DFT results

monoclinic HfO2 (space group P21/c), F on O's site next to Sr on Hf's site, charge 0, spin 1/2, on the O site with 3 Hf at a mean 2.08 Å, about C1 symmetry, nucleus: Hf with 7 O at 2.03 to 2.27 Å, 3.91 Å from the atom with the most spin; PBEsol on HSE06 geometries (remark: this charge is never the stable one; the isotropic part lacks core polarization); Hf-177 isotropic HFCC: 4.29 MHz; ¹⁷⁷Hf anisotropic hyperfine parameter b (A∥ = a + 2b): 3.89 MHz